Task: estimate the DFT (r2SCAN) result for an In atom (bonded to 5 O and 1 H; to 6 O without the defect; 1.88 Å from the defect) at an O vacancy holding two H (charge 0; as two H on metals; the missing O was bonded to 1 In and 3 Zn; nearest metals Zn at 1.9 Å, In at 2.0 Å, Zn at 2.1 Å, Zn at 2.9 Å and Zn at 3.1 Å) in low-density amorphous InGaZnO4 (4.75 g/cm³) (remark: not checked against measurements; a learned potential made the glass; with the core hole its sign may differ).
Answer: initial-state In 1s core-level binding energy shift relative to the In average in the defect-free film 0.38 eV and In 1s binding energy shift without final-state effects, relative to the same atom in the absence of the defect 0.10 eV

Q: What does DFT (r2SCAN) give for an In atom (bonded to 4 O and 1 H; to 5 O without the defect; 2.06 Å from the defect) at an O vacancy holding one H (charge +1; as H on metal; the missing O was bonded to 2 In and 1 Zn; nearest metals In at 2.0 Å, Zn at 2.1 Å, In at 2.1 Å, Ga at 3.5 Å and In at 3.5 Å) in amorphous In-Ga-Zn oxide (In:Ga:Zn = 4:2:3) (remark: not checked against measurements; a learned potential made the glass; without the cell's charged background, about 0.2 eV higher per unit of positive charge; with the core hole its sign may differ)?
A: The initial-state In 1s core-level binding energy shift relative to the In average in the defect-free film is 0.53 eV and the In 1s binding energy shift without final-state effects, relative to the same atom in the absence of the defect is 0.72 eV.

Task: estimate the DFT (r2SCAN) result for an In atom (bonded to 6 O; 2.49 Å from the defect) at interstitial H (charge -1; as a hydroxyl; nearest metals Zn at 2.3 Å, Zn at 2.4 Å, Zn at 2.5 Å, In at 2.5 Å and Zn at 2.7 Å) in amorphous In-Ga-Zn oxide (In:Ga:Zn = 2:1:3) (remark: not checked against measurements; a learned potential made the glass; it may ionize in a larger cell; metals trap two of the electrons, and in HSE06 such forms are almost never as stable as charge +1; includes a lasting rearrangement of the glass; without the cell's charged background, about 0.2 eV higher per unit of positive charge; with the core hole its sign may differ).
Answer: initial-state In 1s core-level binding energy shift relative to the In average in the defect-free film -0.67 eV and In 1s binding energy shift without final-state effects, relative to the same atom in the absence of the defect 0.26 eV

Task: estimate the DFT (r2SCAN) result for an In atom (with a share of the trapped electrons; neighbours O at 2.05, 2.24, 2.27 and 2.31 Å; nearest metal In at 3.12 Å; 1.84 Å from the defect) at an O vacancy (charge 0; the missing O was bonded to 3 In and 1 Zn; nearest metals In at 1.8 Å, Zn at 2.4 Å, In at 2.6 Å, In at 2.7 Å and In at 3.0 Å) in amorphous In-Zn oxide (In:Zn = 5:1) (remark: not checked against measurements; a learned potential made the glass; it may ionize in a larger cell; with the core hole its sign may differ).
Answer: initial-state In 1s core-level binding energy shift relative to the In average in the defect-free film 0.50 eV and In 1s binding energy shift without final-state effects, relative to the same atom in the absence of the defect 0.25 eV

Q: What does DFT (r2SCAN) give for an In atom (bonded to 6 O; 2.53 Å from the defect) at interstitial H (charge -1; as a hydroxyl; nearest metals In at 2.5 Å, Zn at 2.5 Å, In at 2.6 Å, In at 2.6 Å and Zn at 2.7 Å) in amorphous mixed oxide of indium, gallium and zinc in the atomic proportions 2:1:1 (remark: not checked against measurements; a learned potential made the glass; metals trap two of the electrons, and in HSE06 such forms are almost never as stable as charge +1; without the cell's charged background, about 0.2 eV higher per unit of positive charge; with the core hole its sign may differ)?
A: The initial-state In 1s core-level binding energy shift relative to the In average in the defect-free film is 0.30 eV and the In 1s binding energy shift without final-state effects, relative to the same atom in the absence of the defect is -0.07 eV.

Q: What does DFT (r2SCAN) give for an In atom (with a share of the trapped electrons; neighbours O at 2.13, 2.13 and 2.14 Å; nearest metal In at 2.76 Å; 3.46 Å from the defect) at interstitial H (charge -1; as a hydroxyl; nearest metals Zn at 2.4 Å, Zn at 2.4 Å, Ga at 3.1 Å, In at 3.4 Å and Ga at 3.4 Å) in amorphous mixed oxide of indium, gallium and zinc in the atomic proportions 1:1:4 (remark: not checked against measurements; a learned potential made the glass; metals trap two of the electrons, and in HSE06 such forms are almost never as stable as charge +1; without the cell's charged background, about 0.2 eV higher per unit of positive charge; with the core hole its sign may differ)?
A: The initial-state In 1s core-level binding energy shift relative to the In average in the defect-free film is 0.24 eV and the In 1s binding energy shift without final-state effects, relative to the same atom in the absence of the defect is 0.10 eV.

Task: estimate the DFT (r2SCAN) result for an In atom (bonded to 6 O; 3.52 Å from the defect) at an O vacancy (charge 0; the missing O was bonded to 3 In; nearest metals In at 1.9 Å, In at 2.0 Å, In at 2.3 Å, In at 3.5 Å and In at 3.8 Å) in amorphous In-Ga-Zn oxide (In:Ga:Zn = 10:1:1) (remark: not checked against measurements; a learned potential made the glass; it may ionize in a larger cell; with the core hole its sign may differ).
Answer: initial-state In 1s core-level binding energy shift relative to the In average in the defect-free film -0.52 eV and In 1s binding energy shift without final-state effects, relative to the same atom in the absence of the defect 0.05 eV

Task: estimate the DFT (r2SCAN) result for an In atom (bonded to 5 O; 3.79 Å from the defect) at an O vacancy holding two H (charge 0; as two H on metals; the missing O was bonded to 4 In; nearest metals In at 2.1 Å, In at 2.4 Å, In at 2.7 Å, In at 2.8 Å and In at 3.5 Å) in amorphous In2O3 (a-In2O3) (remark: not checked against measurements; a learned potential made the glass; includes a lasting rearrangement of the glass; with the core hole its sign may differ).
Answer: initial-state In 1s core-level binding energy shift relative to the In average in the defect-free film 0.23 eV and In 1s binding energy shift without final-state effects, relative to the same atom in the absence of the defect 0.08 eV

Task: estimate the DFT (r2SCAN) result for an In atom (bonded to 5 O; 2.09 Å from the defect) at an O vacancy holding one H (charge +1; as H on metal; the missing O was bonded to 1 In and 3 Zn; nearest metals Zn at 1.7 Å, In at 2.1 Å, Zn at 2.2 Å, Zn at 2.5 Å and Zn at 3.1 Å) in amorphous In-Zn oxide (In:Zn = 1:3) (remark: not checked against measurements; a learned potential made the glass; without the cell's charged background, about 0.2 eV higher per unit of positive charge; with the core hole its sign may differ).
Answer: initial-state In 1s core-level binding energy shift relative to the In average in the defect-free film 0.38 eV and In 1s binding energy shift without final-state effects, relative to the same atom in the absence of the defect 0.28 eV

Q: What does DFT (r2SCAN) give for an In atom (neighbours O at 2.05, 2.10, 2.17, 2.17 and 2.26 Å; nearest metal Ga at 3.27 Å; 2.71 Å from the defect) at interstitial H (charge +1; as a hydroxyl; nearest metals In at 2.7 Å, In at 2.7 Å, In at 2.9 Å, Ga at 2.9 Å and In at 3.0 Å) in amorphous In-Ga oxide (In:Ga = 1:1) (remark: not checked against measurements; a learned potential made the glass; without the cell's charged background, about 0.2 eV higher per unit of positive charge; with the core hole its sign may differ)?
A: The initial-state In 1s core-level binding energy shift relative to the In average in the defect-free film is 0.41 eV and the In 1s binding energy shift without final-state effects, relative to the same atom in the absence of the defect is 0.31 eV.

Task: estimate the DFT (r2SCAN) result for an In atom (bonded to 5 O and 1 H; to 5 O without the defect; 1.91 Å from the defect) at interstitial H (charge -1; as H on metal; nearest metals In at 1.8 Å, In at 1.9 Å, Zn at 3.1 Å, In at 3.3 Å and Ga at 3.3 Å) in amorphous mixed oxide of indium, gallium and zinc in the atomic proportions 4:1:1 (remark: not checked against measurements; a learned potential made the glass; usually not the lowest form at this charge; without the cell's charged background, about 0.2 eV higher per unit of positive charge; with the core hole its sign may differ).
Answer: initial-state In 1s core-level binding energy shift relative to the In average in the defect-free film -0.36 eV and In 1s binding energy shift without final-state effects, relative to the same atom in the absence of the defect -0.18 eV

Task: estimate the DFT (r2SCAN) result for an In atom (neighbours O at 2.07, 2.14, 2.20 and 2.21 Å; H at 1.81 Å; nearest metal Zn at 2.94 Å; 1.81 Å from the defect) at interstitial H (charge -1; as H on metal; nearest metals In at 1.8 Å, Zn at 2.3 Å, Zn at 2.6 Å, Zn at 2.7 Å and In at 3.2 Å) in a-InZnO (In:Zn = 1:1) (remark: not checked against measurements; a learned potential made the glass; usually not the lowest form at this charge; without the cell's charged background, about 0.2 eV higher per unit of positive charge; with the core hole its sign may differ).
Answer: initial-state In 1s core-level binding energy shift relative to the In average in the defect-free film -0.36 eV and In 1s binding energy shift without final-state effects, relative to the same atom in the absence of the defect -0.61 eV

Task: estimate the DFT (r2SCAN) result for an In atom (bonded to 4 O; 3.27 Å from the defect) at an O vacancy (charge +2; the missing O was bonded to 3 In; nearest metals In at 2.2 Å, In at 2.4 Å, In at 2.6 Å, In at 3.2 Å and Zn at 3.3 Å) in amorphous In-Zn oxide (In:Zn = 2:1) (remark: not checked against measurements; a learned potential made the glass; without the cell's charged background, about 0.2 eV higher per unit of positive charge; with the core hole its sign may differ).
Answer: initial-state In 1s core-level binding energy shift relative to the In average in the defect-free film 0.53 eV and In 1s binding energy shift without final-state effects, relative to the same atom in the absence of the defect 0.14 eV